Simulation summary

Within WC, ordered HfPtS1.5Se2.5 (space group P3m1) is found to have a computed band gap of 0.15 eV.